1. CoFeHf2 (#225): DFT (r2SCAN) shear modulus 83 GPa, Young's modulus 211 GPa
2. Co25Ta4 (#217): DFT (r2SCAN) shear modulus 88 GPa, Young's modulus 233 GPa
3. As2Mg (#92): r2SCAN+rVV10 shear modulus 19 GPa, Young's modulus 50 GPa
4. ordered Sn0.5Ge0.5 (#216): r2SCAN+rVV10 shear modulus 36 GPa, Young's modulus 90 GPa
5. AsIn3Se4Zn (#160): r2SCAN+rVV10 shear modulus 17 GPa, Young's modulus 43 GPa
6. MgO4SiZn (#146): DFT (r2SCAN) shear modulus 37 GPa, Young's modulus 101 GPa
7. AsInS (#62): r2SCAN+rVV10 shear modulus 13 GPa, Young's modulus 34 GPa
8. Nb2Se9 (#2): r2SCAN+rVV10 shear modulus 12 GPa, Young's modulus 30 GPa
9. CdNiO2 (#166): r2SCAN+U shear modulus 71 GPa, Young's modulus 188 GPa
10. Ge7Li17Mg5Pd7Te4 (#160): r2SCAN+rVV10 shear modulus 29 GPa, Young's modulus 74 GPa
11. Au2PdSe6Si2 (#55): r2SCAN+rVV10 shear modulus 9 GPa, Young's modulus 24 GPa
12. Os3W (#194): DFT (r2SCAN) shear modulus 230 GPa, Young's modulus 579 GPa
13. NiP4Pd (#10): DFT (PBEsol) shear modulus 79 GPa, Young's modulus 203 GPa
14. CaO9V4 (#85): r2SCAN+U shear modulus 47 GPa, Young's modulus 113 GPa
15. Cu2GeO8Pb2SiTl2 (#2): r2SCAN+U shear modulus 12 GPa, Young's modulus 30 GPa
16. Al2Co (#225): DFT (PBEsol) shear modulus 52 GPa, Young's modulus 138 GPa
17. B2TaW (#38): DFT (r2SCAN) shear modulus 216 GPa, Young's modulus 532 GPa
18. CaHf2O5 (#14): DFT (r2SCAN) shear modulus 110 GPa, Young's modulus 277 GPa
19. NbO10V3 (#75): r2SCAN+U shear modulus 38 GPa, Young's modulus 86 GPa
20. CaO6Pt3 (#12): DFT (r2SCAN) shear modulus 42 GPa, Young's modulus 110 GPa
21. Ba7CsNb4O24Ta4 (#99): DFT (r2SCAN) shear modulus 103 GPa, Young's modulus 262 GPa
22. LiIn2S4 (Fd-3m): DFT (r2SCAN) shear modulus 14 GPa, Young's modulus 39 GPa
23. In6O12SbZn (#148): DFT (r2SCAN) shear modulus 58 GPa, Young's modulus 153 GPa
24. C3Ca2 (#220): DFT (r2SCAN) shear modulus 40 GPa, Young's modulus 100 GPa
25. Rh3Sb4Ta3 (#220): DFT (r2SCAN) shear modulus 37 GPa, Young's modulus 102 GPa
26. Ga2MgP4Sn (#82): DFT (r2SCAN) shear modulus 41 GPa, Young's modulus 104 GPa
27. Al2FeMn (#139): DFT (r2SCAN) shear modulus 71 GPa, Young's modulus 177 GPa
28. V3BeN (Cmcm): DFT (r2SCAN) shear modulus 139 GPa, Young's modulus 348 GPa
29. Ca3GeN3 (#148): DFT (r2SCAN) shear modulus 56 GPa, Young's modulus 137 GPa
30. Sb2SnTe (#160): r2SCAN+rVV10 shear modulus 23 GPa, Young's modulus 56 GPa
31. Al2As2Sr (#194): DFT (r2SCAN) shear modulus 43 GPa, Young's modulus 104 GPa
32. Cu2TaTe4Tl (#5): r2SCAN+rVV10 shear modulus 11 GPa, Young's modulus 28.6 GPa